Compound	System	Method	Remark	Result
amorphous In-Ga-Zn oxide (In:Ga:Zn = 1:3:2)	O atom (bonded to 1 Ga and 2 Zn; 3.62 Å from the defect) at interstitial H (charge -1; as a hydroxyl; nearest metals Ga at 2.4 Å, Zn at 2.5 Å, In at 2.6 Å, Zn at 2.8 Å and Zn at 2.8 Å)	r2SCAN	not checked against measurements; a learned potential made the glass; metals trap two of the electrons, and in HSE06 such forms are almost never as stable as charge +1; without the cell's charged background, about 0.2 eV higher per unit of positive charge; with the core hole its sign may differ	initial-state contribution to the O 1s binding energy shift from the average over O atoms in the defect-free film 0.47 eV; O 1s BE shift (initial state only, same atom, defective minus pristine) 0.18 eV
corundum (Al₂O₃)	pair made of Ge substituting for Al and La substituting for Al, charge 0, spin 1/2, about C1 symmetry, nucleus: La with 9 O at 2.14 to 2.88 Å, part of the defect, 3.31 Å from the atom with the most spin	r2SCAN on HSE06 geometries	this charge is never the stable one; the isotropic part lacks core polarization	A_iso(¹³⁹La) -2.00 MHz; ¹³⁹La dipolar hyperfine term A_dip (A∥ = A_iso + 2A_dip) 0.45 MHz
first transition state in the aqueous cleavage of the Si-O bond of SiF3-OHf(OH)3 (a cluster model of a silicate of Hf) by water (helped by H3PO4)	3 further explicit waters, etchant at 1 mol/L, associative path; at this point: Si-O forms and 2 H transfers	ωB97M-V/SMD//B3LYP-D4	-	Si-O WBO (bond to leaving group) 0.79; IAO charge on the central Si atom 2.00 e; IAO charge on the leaving O -0.96 e; Wiberg index of the developing Si···O bond 0.42
amorphous In-Zn oxide (In:Zn = 5:1)	Zn atom (bonded to 4 O; 3.84 Å from the defect) at an O vacancy holding one H (charge +1; as H on metal; the missing O was bonded to 3 In and 1 Zn; nearest metals In at 2.1 Å, In at 2.2 Å, In at 2.6 Å, Zn at 3.3 Å and In at 3.4 Å)	LAK on r2SCAN geometries	such values missed their lab check; a learned potential made the glass	⁶⁷Zn NMR quadrupolar coupling parameter C_Q 25.1 MHz